Simulation summary

PbHg2MgTeS3 [P1] by r2SCAN => cell volume per atom 28.3 A^3/atom